Simulation summary

With r²SCAN, we obtain for an In atom (with a share of the trapped electrons; neighbours O at 2.21, 2.22, 2.22 and 2.25 Å; H at 1.97 Å; nearest metal In at 2.87 Å; 1.97 Å from the defect) at an O vacancy holding one H (charge -1; as H on metal; the missing O was bonded to 2 In and 1 Zn; nearest metals In at 2.0 Å, In at 2.1 Å, Zn at 2.4 Å, Ga at 2.8 Å and Ga at 2.9 Å) in InGaZnO4 in the amorphous phase (remark: such values missed their lab check, which had only other elements; a learned potential made the glass; metals trap two of the electrons, and in HSE06 such forms are almost never as stable as charge +1; the sign means little, as η is near 1) a quadrupole coupling C_Q of ¹¹⁵In of 75 MHz and a field-gradient asymmetry η of 0.97.